1. a shorted capacitor of polar (Pca21) Hf0.5Zr0.5O2 (111) between Ru(0001) electrodes, 6 cation planes thick, ordered alloy, hcp Ru strained to fit the film, single domain, polarization counted from cubic fluorite, with Ga in place of all the outermost cations and 1/2 O removed for each outermost cation at its top interface, polarized away from the top interface, at the interface that the polarization points away from: r2SCAN+rVV10 (remark: not checked against measurements; the film reconstructed here) distance from the film's outermost cations to the electrode's first plane 2.74 Å, buckling of the electrode's first plane 0.12 Å, Bader charge of the nearer half of the electrode 3.27 e/nm², mean Bader charge of the film's outermost O -1.04 e, greatest height of the film's O beyond its outermost cations 1.70 Å
2. amorphous form of HfOF₂, reaction HfH4* → Hf vacancy + HfH4(g) at a top Hf atom (originally bonded to 6 F), cell area 1.39 nm²: rev-vdW-DF2//r2SCAN+rVV10 (remark: not checked against measurements; one site of one small amorphous model) desorption energy of the etch product 4.29 eV
3. non-crystalline In-Ga oxide of metal composition In:Ga = 1:2, O atom (bonded to 1 In and 2 Ga; 3.02 Å from the defect) at an O vacancy (charge 0; the missing O was bonded to 1 In and 3 Ga; nearest metals Ga at 1.6 Å, Ga at 1.7 Å, Ga at 2.3 Å, In at 2.7 Å and Ga at 3.2 Å): LAK on r2SCAN geometries (remark: such values missed their lab check; a learned potential made the glass) quadrupole coupling C_Q of ¹⁷O 4.24 MHz
4. rutile TiO₂, Cr replacing Ti (Cr(Ti)), charge +1, spin 1/2, about C1 symmetry, nucleus: O with 1 Cr at 1.90 Å and 2 Ti at 1.92 to 2.07 Å, 1.9 Å from the atom with the most spin: hybrid DFT (HSE06) isotropic ¹⁷O hyperfine coupling a 3.58 MHz, axial ¹⁷O hyperfine coupling b (A∥ = a + 2b) -5.79 MHz, quadrupole coupling eQVzz/h of ¹⁷O -3.30 MHz, field-gradient asymmetry η 0.39, net spin on the atom (in its Voronoi cell) -0.003 electrons, net s spin on the atom (in its PAW sphere) -0.001 electrons
5. amorphous SiO2 with 4.1 OH per nm², etch step (*O)SiF3 + HF(g) + NH3(g) → *OH + NH3(g) + SiF4(g) (HF breaking the last Si-O back bond, with NH3 as the proton's relay; once the site has reacted with 2 HF), at a site where one Si atom starts bonded to F at 1.57, F at 1.57, F at 1.57, O at 1.59 Å, 1.45 nm² cell: r2SCAN+rVV10 (remark: one patch of a glass that a learned potential made; one site of one small amorphous model; the surface is metastable, as it has a lower form) length of the new O-H bond in the product 0.96 Å
6. NiSi (Pnma, #62), diffusion of interstitial I, I on the Si site with that Si atom displaced, slowest direction, along [001]: r2SCAN + harmonic transition-state theory (remark: not checked against measurements; the lowest interstitial has a host atom off its site, which may take a high barrier to reach; the small cell strains the interstitial, raising its energy; the small cell strains the saddle, raising its energy; one saddle of the network is mostly a move of host atoms, with an assumed prefactor; most of the impurity would be trapped at vacancies, so a measured diffusivity would be lower) log10 of the diffusivity in m²/s (100 °C) -38.8, log10 of the diffusivity in m²/s (400 °C) -24.4, log10 of the diffusivity in m²/s (800 °C) -17.9, activation energy of diffusion (Arrhenius slope at 400 °C) 2.36 eV, log10 of the diffusion prefactor D0 in m²/s (400 °C) -6.7
7. C₂H₇NO binding to [Pb(C₂H₇NO)(H₂O)₃]²⁺ in water (giving [Pb(C₂H₇NO)₂(H₂O)₂]²⁺ + H₂O), ligand, in any protonation state: ethanolamine: PBE0-D3(BJ)/SMD//B3LYP-D4 with 12 explicit outer waters (remark: the same calculation in ωB97M-V/SMD missed its lab check; the method's mean absolute error on like measurements is 3.3 log units; a structure keeps a stray imaginary mode) log10 of the binding constant at 25 °C 2.8
8. bare Ga₂O₃(010) in its β phase, ordered monolayer of the thiol C8H18S (R-SH → RS* + H*, R = octyl, H* on a surface anion), 2-molecule cell, 2.91 molecules/nm²: BEEF-vdW on rev-vdW-DF2 geometries (remark: not checked against measurements; the uncoated surface has a lower, rebuilt form) reaction energy per molecule (from the uncoated surface and the gas, negative if favourable) -2.43 eV